First-principles data

Within DD-RSH-CAM, a S atom occupying an O lattice site in alpha-beryllium oxide (remark: a further charge may be stable; the carriers may be the host's own; a charge may not be stable) is found to have a maximum stable charge state of 4 e.
Within transition-state theory on HSE06-D3(BJ)//r2SCAN+rVV10, (diethylamino)trimethylsilane adsorbed on amorphous HfO2 with 6.7 OH per nm² (1.19 nm² cell) (remark: not checked against measurements; one patch of a glass that a learned potential made) is found to have an Arrhenius E<sub>des</sub> for intact molecular desorption at 250 °C of 1.13 eV, a log10 of the rate coefficient for molecular desorption in s⁻¹ at 150 °C of 5.6, a log10 of the rate coefficient for molecular desorption in s⁻¹ at 250 °C of 8.2, a log10 of the rate coefficient for molecular desorption in s⁻¹ at 350 °C of 10.0 and a log10 of the rate coefficient for molecular desorption in s⁻¹ at 450 °C of 11.2.
MoO<sub>2</sub>Cl<sub>2</sub> bound to hydroxylated monoclinic ZrO<sub>2</sub>(-111), areal density of bridging OH 4.5/nm² (molecularly adsorbed at 0.75 per nm²) was studied in RPA+rSE@PBEsol//r2SCAN+rVV10 (remark: not checked against measurements; a bond of the surface opens), where its electronic adsorption energy ΔE<sub>ads</sub>, exothermic negative equals -2.70 eV.
Within transition-state theory on optB88-vdW//r2SCAN+rVV10, bis(ethylcyclopentadienyl)ruthenium adsorbed on a full inhibitor layer of trichloro(propyl)silane (bound by Si(nPr)Cl3 + H* → SiC3H7Cl2* + HCl; 2.6 per nm²) on non-crystalline Si<sub>3</sub>N<sub>4</sub> with 4.3 surface NH<sub>2</sub> and 4.3 surface NH per square nanometer (1.16 nm² periodic slab model) (remark: not checked against measurements; one patch of a glass that a learned potential made; the slab has a lower form; with estimated vibrations) is found to have an Arrhenius E<sub>des</sub> for intact molecular desorption at 250 °C of 1.07 eV, a log10 of the rate coefficient for molecular desorption in s⁻¹ at 150 °C of 5.5, a log10 of the rate coefficient for molecular desorption in s⁻¹ at 250 °C of 7.9 and a log10 of the rate coefficient for molecular desorption in s⁻¹ at 350 °C of 9.6.
Within B3LYP-D4/C-PCM, the second transition state in the aqueous cleavage of the Si-N bond of Si(NH2)3-NH2 (a cluster model of silicon nitride) by OH⁻ with N(CH3)4⁺ (3 further explicit waters, etchant at 1 mol/L, its parts already together, associative path; at this point: H transfer) is found to have an internuclear distance of the scissile Si–N bond to the leaving group of 1.926 angstrom and an absolute value of the imaginary frequency of 950 cm-1.
Within transition-state theory with Eckart tunneling on ωB97M-V//ωB97X-D3(BJ), the gas-phase protolysis Pt(MeCp)(CH3)3 + CH3OH → Pt(CH3O)(MeCp)(CH3)2 + CH4 (remark: this method missed its lab check on rates) is found to have a base-10 logarithm of the limiting high-pressure rate constant k<sub>∞</sub> in cm³ molecule⁻¹ s⁻¹ at 100 °C of -40.0, a base-10 logarithm of the limiting high-pressure rate constant k<sub>∞</sub> in cm³ molecule⁻¹ s⁻¹ at 200 °C of -34.8, a base-10 logarithm of the limiting high-pressure rate constant k<sub>∞</sub> in cm³ molecule⁻¹ s⁻¹ at 300 °C of -31.3 and a base-10 logarithm of the limiting high-pressure rate constant k<sub>∞</sub> in cm³ molecule⁻¹ s⁻¹ at 400 °C of -28.8.
Within r2SCAN, an O atom (bonded to 1 In and 2 Ga; to 1 In, 2 Ga and 1 Zn without the defect; 2.57 Å from the defect) at an O vacancy holding one H (charge -1; as H on metal; the missing O was bonded to 2 Ga and 2 Zn; nearest metals Zn at 1.3 Å, Zn at 1.6 Å, Ga at 2.3 Å, In at 2.8 Å and Ga at 3.2 Å) in InGaZnO<sub>4</sub> quenched into the amorphous state at 3 K ps⁻¹ (remark: such values missed their lab check; a learned potential made the glass; it may ionize in a larger cell; metals trap two of the electrons, and in HSE06 such forms are almost never as stable as charge +1; the sign means little, as η is near 1) is found to have a C_Q (e²qQ/h) of ¹⁷O of -3.97 MHz and a quadrupole asymmetry parameter η of 0.94.
Within PBEsol ΔSCF on r2SCAN+rVV10 geometries, an O atom (in C3H6O; bonded to C, and to Si of the surface) of reacted acetone (turned into C4H9O (with CH3 from the slab, on Si)) on TMS-functionalized α-cristobalite SiO<sub>2</sub>(101) with 2.4 O-TMS and 2.4 OH per nm² (0.61 nm⁻² coverage) (remark: its lab check passed, but had no case like this; one of several forms of this termination; other products may be lower) is found to have a BE(O 1s) relative to E<sub>vac</sub> of the surface prior to adsorption (single-line experimental calibration) of 536.34 eV and an O 1s relative binding energy (substrate line set to zero) of -0.88 eV.
Within LAK on r2SCAN geometries, an O atom (bonded to 4 In; to 3 In without the defect; 3.28 Å from the defect) at an O vacancy (charge 0; the missing O was bonded to 3 In; nearest metals In at 1.6 Å, In at 2.0 Å, In at 2.2 Å, Ga at 3.0 Å and Zn at 3.2 Å) in In-Ga-Zn oxide (amorphous, 4:2:3 metal atomic ratio) (remark: such values missed their lab check; a learned potential made the glass) is found to have a C_Q (e²qQ/h) of ¹⁷O of 2.08 MHz.
Within LAK with a full core hole on r2SCAN geometries, an O atom (neighbours Ga at 1.82 Å (which has 4 O), Zn at 1.94 Å (4 O), In at 2.19 Å (5 O)) in In-Ga-Zn oxide (amorphous, 1:1:2 metal atomic ratio) (sample from quench run 3, no defects, structurally rearranged to lower energy, line broadening of 1 eV, absolute energy scale set by the measured peak of ZnO) (remark: not checked against measurements; a learned potential made the glass) is found to have an O K-edge XANES peak cross-section (only peak) of 1.22 Mb.
Within r2SCAN+rVV10, the polar o-phase of ZrO<sub>2</sub> (Pca2_1) with Si substituting 3.12% of the cations and 3.12% of the O sites left vacant without charge compensation (cell relaxed to zero stress, single Zr<sub>31</sub>SiO<sub>62</sub> SQS, all units switched together via the tetragonal structure) is found to have a volume per cation at the transition state of 33.80 Å^3 and a calculated bandgap energy (at the transition state) of 1.33 eV.
Within rev-vdW-DF2, the (110) surface of Mo5Si3 (I4/mcm) (outer planes as cut: Si/Mo2/Si2/Mo2 at depths of 0.0/0.1/1.1/2.1 Å, axes: 9.7 × 9.7 × 4.9 Å) (remark: not checked against measurements) is found to have a work function φ of 4.73 eV.
Within CCSD(T)//ωB97X-D3(BJ), the gas-phase dissociative ionization e⁻ + MoCp(CO) → MoCp⁺ + CO + 2 e⁻ (remark: not checked against measurements; some of this molecule's thresholds have a large triples correction; a ground state's spin is unsure) is found to have a thermochemical threshold at 0 K of 8.04 eV.
A C atom (bonded to 3 H and N; C-N 1.40 Å; one of 2 alike) of intact adsorbed SiMe2(NMe2)2 on Ir(111)-(2×2) with 0.25 ML of O in fcc sites (0.98 nm⁻² coverage) was studied in RPBE ΔSCF on r2SCAN+rVV10 geometries (remark: not checked against measurements), where its C 1s CLS (reference: C bonded to 3 H and N in gaseous BDMADMS, adsorbate-free surface WF added) equals -0.70 eV.
The reaction OctSH → C8H17S* + H* (by S-H scission; OctSH = 1-octanethiol) on clean Mo(110) (1.54 nm² periodic slab model) was studied in optB88-vdW//r2SCAN+rVV10 (remark: not checked against measurements), where its ΔE<sub>rxn</sub> (separated reactants → adsorbed products) equals -3.88 eV.
Within r2SCAN on HSE06 geometries, Ti on Si's site in Si2N2O (Cmc21) (charge -2, spin 1, about C1 symmetry, nucleus: Ti with 1 O at 1.91 Å and 3 N at 2.05 to 2.08 Å, part of the defect and with the most spin) (remark: not checked against measurements; this charge is never the stable one; the ground state is unsure) is found to have a ⁴⁷Ti QCC of -13.2 MHz.